Computed values

1. Cu2SnGeS6 (R3): HSE06+D3(BJ) calculated band gap 0.00 eV
2. Pd2Au8InSn (P-1), under biaxial strain of -1.5% in the (001) plane: PET-OMat-S (machine-learned potential) cell volume per atom 18.1 A^3/atom
3. NdIrAs (I41md): DFT (PBEsol) cell volume per atom 20.5 A^3/atom
4. YPd6Sb (P4/mmm), -2.4% axial strain in the [001] direction: DFT (PBEsol) cell volume per atom 16.1 A^3/atom